Simulation summary

Crystal, Symmetry, Theory, Remark, Formation energy [eV/atom]
trigonal Sn3NbGa2N2, No. 156, r²SCAN, -, 0.10
La5AgS8, I-4, PET-OMat-S+D3(BJ) (machine-learned potential), -, -2.12
SrLa2HfO6, R3, r²SCAN, -, -3.59
tetragonal Ag2HgGeSe4, No. 121, AM05, -, -0.07
tetragonal Rh2ZnIn, No. 123, PET-OMat-S (machine-learned potential), -, -0.42
trigonal InAuZrCl6, No. 156, TM, -, -1.18
Zr6PtIn, Pm-3, PBEsol, -, -0.43
tetragonal BaFe2C2, No. 139, PET-OMat-S (machine-learned potential), -, -0.06
cubic perovskite CsMgCl3, No. 221, r²SCAN, -, -2.26
rhombohedral BaIr2Ni, No. 160, r²SCAN, -, -0.18
tetragonal Mg2IrSi2, No. 127, HSE06, -, -0.54
rhombohedral Ti2NAs, No. 160, MACE-MPA-0 (machine-learned potential), -, -1.27
rhombohedral NiCu, No. 166, PET-OMat-S (machine-learned potential), -, 0.01
tetragonal Ba3Li2Zn, No. 123, r2SCAN+D4, -, -0.04
CaLaCoGa, F-43m, r²SCAN, not the ground state, -0.18
hexagonal Zr2Cu2GaAl, No. 187, PBEsol, -, -0.43